DFT results

Crystal & System & Theory & Remark & Result \\
\hline
hydroxylated α-cristobalite SiO2(101) with 4.9 single silanols per nm² & reaction O-SiH2(NMe2)* + O3 → O-SiH(NMe2)(OOOH)* (oxidant's insertion; following O-H* + SiH2(NMe2)2 → O-SiH2(NMe2)* + HNMe2; the grafted Si is bonded to one O of the surface), A = 1.63 nm² per surface cell & RPBE//r2SCAN+rVV10 & not checked against measurements & pre-reaction adsorption energy, negative when bound -0.08 eV; energy of reaction, from isolated reactants to product -2.72 eV \\
rutile TiO2(110), clean surface & reaction AlMe3 → AlMe2* + Me* (dissociative adsorption), A = 1.15 nm² per surface cell & ωB97M-V//r2SCAN+rVV10 & not checked against measurements; sensitive to the slab's thickness & pre-reaction adsorption energy, negative when bound -1.65 eV; product energy referenced to the separated reactants, at the energetically preferred site found -2.43 eV \\
β-Si3N4(0001) with 6.0 F and 6.0 NH per nm² & etch step (*N)2SiF2 + HCl(g) → (*N)SiClF2 + *NH (HCl breaking the Si-N back bond; once the site has reacted with 1 HF; the site also has a dative bond to *NH2), 1.50 nm² cell & HSE06-D3(BJ)//r2SCAN+rVV10 & not checked against measurements & initial-state adsorption energy Ead (negative for binding) -0.35 eV \\
stepped Si(001)-(2×1) with rebonded SB steps, H-terminated except at the reaction site & reaction In(CH3)3(g) → In(CH3)2* + CH3* (dissociative adsorption) at two neighbouring rebonded atoms at a step's foot (bare Si and bare Si), A = 4.73 nm² per surface cell & HSE06-D3(BJ)//r2SCAN+rVV10 & not checked against measurements & pre-reaction adsorption energy, negative when bound -0.88 eV; energy of reaction, from isolated reactants to product -3.45 eV \\
mono-H-terminated Ge(111), one H per top-layer Ge & etch step (*Ge)3GeI + I2(g) → (*Ge)2GeI2 + *GeI (I2 breaking the Ge-Ge back bond), surface area of 1.25 nm² per cell & rev-vdW-DF2//r2SCAN+rVV10 & not checked against measurements & binding energy of the reactant on the surface before reaction (negative if bound) -0.44 eV \\
hydroxylated monoclinic HfO2(-111), with 2.3 terminal OH and 2.3 bridging OH per nm² & reaction O-H* + SiH3(NiPr2) → O-SiH3* + HNiPr2 (first ligand exchange), 1.31 nm² cell & HSE06-D3(BJ)//r2SCAN+rVV10 & not checked against measurements & pre-reaction adsorption energy, negative when bound -1.14 eV; reaction energy from separated reactants to separated products -1.03 eV; reaction energy at the most stable site found, from separated reactants to separated products -1.20 eV \\
fluorinated (111)-oriented slab of bixbyite In2O3 with 3.4 × 10¹⁴ fluorine atoms per cm² & ligand transfer F* + GaCl3 → Cl* + GaFCl2, which hands Cl to a top In atom (originally bonded to 3 O and 3 F), surface area of 1.78 nm² per cell & rev-vdW-DF2//r2SCAN+rVV10 & not checked against measurements; the reagent may bind far more strongly at the surface's O & binding energy of the reactant on the surface before reaction (negative if bound) -1.72 eV \\
F-covered Si0.5Ge0.5(100) surface (2×1, 1 F on each dimer atom) & etch step (*Ge)(*Si)GeF2 + HF(g) → (*Ge)GeF3 + *SiH (HF breaking the Ge-Si back bond; once the site has reacted with 1 F2), at the Ge initially bonded to F at 1.72 and 1.78 Å, Si at 2.40 Å and Ge at 2.43 Å, breaking its 2.40 Å bond, 1.22 nm² cell & HSE06-D3(BJ)//r2SCAN+rVV10 with a ωB97M-V cluster correction & not checked against measurements; one random arrangement of the alloy & initial-state adsorption energy Ead (negative for binding) -0.47 eV; ΔE_rxn from isolated reactants to product -0.21 eV \\
hydroxylated α-Al2O3(0001), with 15.3 bridging OH per nm² & reaction O-H* + Pt(MeCp)Me3 → O-Pt(MeCp)Me2* + CH4 (first ligand exchange), 1.37 nm² cell & HSE06-D3(BJ)//r2SCAN+rVV10 & not checked against measurements & reactant Ead (negative for exothermic adsorption) -0.89 eV; reaction energy from separated reactants to separated products -0.43 eV; reaction energy from separated reactants to separated products at the most favorable site found -1.03 eV; energy change on going from infinitely separated reactants to surface-bound products, before any desorb -0.65 eV; volatile by-product desorption energy 0.23 eV \\
W(110) with a half-monolayer (2×1) array of O adatoms in 3-fold hollow positions & reaction H2S → SH* + H* (dissociative adsorption), A = 1.13 nm² per surface cell & r2SCAN+rVV10 & not checked against measurements & pre-reaction adsorption energy, negative when bound -0.77 eV; energy of reaction, from isolated reactants to product -2.11 eV; product energy referenced to the separated reactants, at the energetically preferred site found -2.19 eV \\
amorphous HfF4 & ligand transfer F* + CCl4 → Cl* + CFCl3, which hands Cl to a top Hf atom (originally bonded to 6 F), 1.39 nm² cell & rev-vdW-DF2//r2SCAN+rVV10 & not checked against measurements; one site of one small amorphous model & binding energy of the reactant on the surface before reaction (negative if bound) -0.34 eV; reaction energy from the separated reactants to the separated products 0.05 eV; E(adsorbed products) − E(separated reactants) 0.00 eV; ΔE_des of the gaseous product 0.05 eV \\
wurtzite ZnO(10-10) with a hydroxylated surface: terminal OH 3.0 nm⁻², bridging OH 3.0 nm⁻², H2O 3.0 nm⁻² & reaction O-H* + AlMe3 → O-AlMe2* + CH4 (first ligand exchange), A = 1.34 nm² per surface cell & ωB97M-V//r2SCAN+rVV10 & not checked against measurements & pre-reaction adsorption energy, negative when bound -1.59 eV; reaction energy from separated reactants to separated products -3.10 eV; reaction energy excluding product desorption (separated reactants to adsorbed products) -3.34 eV; energy of desorption of the gaseous product 0.24 eV \\
otherwise uncovered (10-10) surface of InN & reaction GaCl3(g) + NH2* → NH(GaCl2)* + HCl(g) (exchange with a surface group; the two bonds swap partners) at a surface In atom, next to an H-covered N atom, in-plane cell area 1.61 nm² & r2SCAN+rVV10 & not checked against measurements; the surface rearranged as it relaxed & pre-reaction adsorption energy, negative when bound -3.57 eV; reaction energy from separated reactants to separated products 0.41 eV \\
bare zinc-blende ZnS(110) & etch step SF4(g) → F (on 1 Zn) + SF3 (on 1 S and 1 Zn) (SF4 breaking its S-F bond), 1.22 nm² cell & HSE06-D3(BJ)//r2SCAN+rVV10 & not checked against measurements & binding energy of the reactant on the surface before reaction (negative if bound) -0.60 eV; reaction energy referenced to the separated reactants 0.02 eV \\
(110) surface of ZnF2 & ligand transfer F* + SiCl3(CH3) → Cl* + SiFCl2(CH3), which hands Cl to a top Zn atom (originally bonded to 5 F), surface area of 1.65 nm² per cell & r2SCAN+rVV10 & not checked against measurements & binding energy of the reactant on the surface before reaction (negative if bound) -1.04 eV; reaction energy from the separated reactants to the separated products -0.78 eV; E(adsorbed products) − E(separated reactants) -1.29 eV; ΔE_des of the gaseous product 0.52 eV \\